DFT results

Task: estimate the r2SCAN+rVV10//rev-vdW-DF2 result for COOH_ads → CO_ads + OH_ads on Mo$_2$N(001) (β phase, Mo/N surface termination) (remark: the same calculation in rev-vdW-DF2 missed its lab check).
Answer: E$_{TS}$ − E$_{IS}$, with the adsorbed reactant as initial state 0.19 eV

Task: estimate the DFT (r2SCAN) result for N migration by the interstitial mechanism in IrSi in Pnma (at the highest saddle for diffusion along [010], N next to 2 Si).
Answer: nearest N–Si separation 1.68 angstrom, separation of the nitrogen atom from the closest ideal N-neighboring silicon lattice site 1.35 angstrom and N hop length 1.68 angstrom

Q: What does rev-vdW-DF2 give for *CH$_2$CHCHCO → *CHCHCHCO + *H over Ru(0001)?
A: The C-H bond length in the transition state (breaking bond) is 1.45 angstrom, the magnitude of the imaginary vibrational wavenumber at the saddle point, slab kept rigid is 769 cm^-1, the transition-state net Bader charge of the adsorbate is -0.92 e and the ZPE(TS) − ZPE(reactant state) is -0.16 eV.

Q: What does RPBE//rev-vdW-DF2 give for adsorbed SiCl$_2$I$_2$ on the Si-terminated (011) facet of PtSi (axes chosen so that b < a < c) (remark: the same calculation in rev-vdW-DF2 missed its lab check; a pose with a barely broken bond is lower; some starts fell apart, so it may be short-lived)?
A: The adsorption energy, with more negative values meaning stronger binding is 0.30 eV and the formation energy (gas-phase reference states: HCl, SiH$_4$, HI, H$_2$) is -2.20 eV.